We ran rev-vdW-DF2//r2SCAN+rVV10 on the reaction [CHO2]* + Mo(CO)6 → [CHO2]Mo(CO)5* + CO at a full inhibitor layer of HCOOH (bound by HCOOH + OH* → CHO2* + H2O; 4.1 per nm²), less one molecule per cell, on amorphous SiO2 with 4.1 OH per nm² (1.45 nm² cell) (remark: not checked against measurements; from a constrained structure, not a true saddle; one patch of a glass that a learned potential made; the slab has a lower form) and found that its apparent activation energy relative to the separated reactants is 0.84 eV and its activation barrier relative to the adsorbed state is 1.43 eV. When the reaction [C2H5O]* + RuCp2 → C5H5* + [C2H5O]Ru(C5H5) (RuCp2 = bis(cyclopentadienyl)ruthenium) at a full inhibitor layer of ethanol (bound by EtOH → C2H5O* + ½ H2; 4.7 per nm²), less one molecule per cell, on clean (111) surface of copper (1.48 nm² cell) is calculated with optB88-vdW//r2SCAN+rVV10 (remark: not checked against measurements; a lower path may exist; an inhibitor lifts off the surface, over an unknown barrier; from a constrained structure, not a true saddle; the true top may be higher), the apparent activation energy relative to the separated reactants is 1.97 eV and the activation barrier relative to the adsorbed state is 2.73 eV. We ran r2SCAN+rVV10 on the reaction [S]* + MoCp2H2 → H* + [S]MoH(C5H5)2* (MoCp2H2 = bis(cyclopentadienyl)dihydridomolybdenum) at a full inhibitor layer of butanethiol (bound by BuSH → C4H9* + S* + ½ H2; 2.7 per nm²) on bare W(110) (1.48 nm² cell) (remark: not checked against measurements; a spectator ligand has slipped on or left its metal) and found that its apparent activation energy relative to the separated reactants is 2.26 eV and its activation barrier relative to the adsorbed state is 2.98 eV. We ran ωB97M-V//r2SCAN+rVV10 on the reaction N-H* + Ru(tmm)(CO)3 → N-Ru(CO)3(tmm·H)* (Ru(tmm)(CO)3 = tricarbonyl(trimethylenemethane)ruthenium) at a full inhibitor layer of 1,2,4-triazole (bound by triazole + NH2* → C2H2N3* + NH3; 3.4 per nm²), less one molecule per cell, on amorphous Si3N4 with 4.3 NH2 and 4.3 NH per nm² (1.16 nm² cell) (remark: not checked against measurements; its edge-sharing tetrahedra may be unusually reactive; one patch of a glass that a learned potential made; the slab has a lower form) and found that its apparent activation energy relative to the separated reactants is 1.12 eV, its activation barrier relative to the adsorbed state is 1.98 eV, its transition-state destabilization by the inhibitor (positive if raised), inhibited minus uninhibited surface at their respective best sites is 0.57 eV and its ΔE_rxn (separated reactants → adsorbed products) is 0.11 eV. We ran r2SCAN+rVV10 on the reaction O-H* + MoO2Cl2 → O-MoO2Cl* + HCl at a full inhibitor layer of pivalic acid (bound by tBuCOOH + OH* → C5H9O2* + H2O; 3.6 per nm²), less one molecule per cell, on amorphous Al2O3 surface with an OH density of 7.2 nm⁻² (1.11 nm² cell) (remark: not checked against measurements; from a constrained structure, not a true saddle; one patch of a glass that a learned potential made; the slab has a lower form; the true top may be higher) and found that its apparent activation energy relative to the separated reactants is -0.15 eV and its activation barrier relative to the adsorbed state is 0.99 eV. We ran r2SCAN+rVV10 on the reaction O-[C3H9Si]* + HfCl4 → O-HfCl3* + [C3H9Si]Cl at a full inhibitor layer of (dimethylamino)trimethylsilane (bound by SiMe3(NMe2) + H* → SiC3H9* + C2H7N; 3.4 per nm²) on amorphous TiO2 surface with an OH density of 4.1 nm⁻² (1.46 nm² cell) (remark: not checked against measurements; one patch of a glass that a learned potential made; the top may be a constrained point on the way into the layer) and found that its apparent activation energy relative to the separated reactants is -0.02 eV. We ran optB88-vdW//r2SCAN+rVV10 on the reaction MoCl5 → MoCl4* + Cl* at a full inhibitor layer of ethanol (bound by EtOH + OH* → C2H5O* + H2O; 4.7 per nm²), less one molecule per cell, on amorphous Ta2O5 surface with an OH density of 4.7 nm⁻² (1.27 nm² cell) (remark: not checked against measurements; from a constrained structure, not a true saddle; one patch of a glass that a learned potential made; the slab has a lower form) and found that its apparent activation energy relative to the separated reactants is -0.07 eV and its activation barrier relative to the adsorbed state is 1.14 eV. We ran r2SCAN+rVV10 on the reaction O-H* + Hf(NEtMe)4 → O-Hf(NEtMe)3* + HNEtMe (Hf(NEtMe)4 = tetrakis(ethylmethylamido)hafnium) at a full inhibitor layer of aniline (bound by aniline + OH* → C6H6N* + H2O; 4.2 per nm²), less one molecule per cell, on amorphous HfO2 surface with an OH density of 6.7 nm⁻² (1.19 nm² cell) (remark: not checked against measurements; a surface atom is drawn up, over an unknown barrier; an unconfirmed saddle; one patch of a glass that a learned potential made) and found that its apparent activation energy relative to the separated reactants is 0.30 eV and its transition-state destabilization by the inhibitor (positive if raised), inhibited minus uninhibited surface at their respective best sites is 2.46 eV. We ran rev-vdW-DF2//r2SCAN+rVV10 on the reaction Ru(chd)(CO)3 → C9H7O3Ru* + H* (by C-H scission; Ru(chd)(CO)3 = tricarbonyl(1,3-cyclohexadiene)ruthenium) at a full inhibitor layer of butanethiol (bound by BuSH → C4H9S* + ½ H2; 5.7 per nm²), less one molecule per cell, on clean (0001) surface of ruthenium (1.57 nm² cell) (remark: not checked against measurements; an unconfirmed saddle) and found that its apparent activation energy relative to the separated reactants is 1.07 eV, its activation barrier relative to the adsorbed state is 1.46 eV and its transition-state destabilization by the inhibitor (positive if raised), inhibited minus uninhibited surface at their respective best sites is 3.47 eV. We ran r2SCAN+rVV10 on the reaction Si-O + H2O → Si-OH + H-O of one molecule with one Si-O bond in amorphous silicon oxycarbide with 9% C and no H (modelled as Si42C10O64) (mean over 3 typical bonds) (remark: barely checked against measurements; the glass is a bond-switching model; probably about 0.2 eV too low, to judge by coupled cluster on molecules; at some sites the attacked bond doesn't fully break) and found that its transition-state energy relative to the gas-phase molecule and pristine glass is 1.48 eV. We ran rev-vdW-DF2//r2SCAN+rVV10 on the reaction Mo(NtBu)2(NMe2)2 → Mo(NtBu)2(NMe2)* + NMe2* (Mo(NtBu)2(NMe2)2 = bis(tert-butylimido)bis(dimethylamido)molybdenum) at a full inhibitor layer of butanal (bound by butanal → C4H7O* + ½ H2; 5.9 per nm²), less one molecule per cell, on bare Mo(110) (1.54 nm² cell) (remark: not checked against measurements; a structure isn't fully relaxed; from a constrained structure, not a true saddle) and found that its apparent activation energy relative to the separated reactants is 4.80 eV, its activation barrier relative to the adsorbed state is 5.43 eV and its transition-state destabilization by the inhibitor (positive if raised), inhibited minus uninhibited surface at their respective best sites is 8.81 eV. We ran r2SCAN+rVV10 on the reaction [C6H4N3]* + Ru(tmm)(CO)3 → [C6H4N3]Ru(tmm)(CO)2* + CO (Ru(tmm)(CO)3 = tricarbonyl(trimethylenemethane)ruthenium) at a full inhibitor layer of benzotriazole (bound by benzotriazole → C6H4N3* + ½ H2; 5.0 per nm²), less one molecule per cell, on clean (100)-oriented TiN surface (1.78 nm² cell) (remark: not checked against measurements; from a constrained structure, not a true saddle) and found that its apparent activation energy relative to the separated reactants is 4.65 eV and its activation barrier relative to the adsorbed state is 5.09 eV. When the reaction Si-H + H2O → Si-OH + H2 of one molecule with one Si-H bond in hydrogenated amorphous silicon nitride (SiN:H) with 20% H (modelled as Si44N62H26) (lowest found in a search over such bonds) is calculated with r2SCAN+rVV10 (remark: barely checked against measurements; the glass is a bond-switching model; probably about 0.2 eV too low, to judge by coupled cluster on molecules), the transition-state energy relative to the gas-phase molecule and pristine glass is 0.61 eV.